According to r2SCAN+rVV10, the reaction O-H* + RuCp2 → O-Ru(C5H5)* + CpH (RuCp2 = bis(cyclopentadienyl)ruthenium) on hydroxylated rutile-type SnO2(110) with 4.7 μ1-OH and 4.7 μ2-OH per nm² (1.29 nm² surface unit cell) (remark: other bonds change too; sensitive to the slab's thickness) has a length of the new Ru-O bond in the product of 2.12 Å.
At the r2SCAN+rVV10 level, the reaction RuCp2 → Ru(C5H5)* + C5H5* (RuCp2 = bis(cyclopentadienyl)ruthenium) on model native oxide of Mo: a-MoO3, 4.1 OH nm⁻² (1.46 nm² surface unit cell) (remark: one patch of a glass that a learned potential made) shows a length of the new Ru-O bond in the product of 2.03 Å and a length of the new C-Mo bond in the product of 2.29 Å.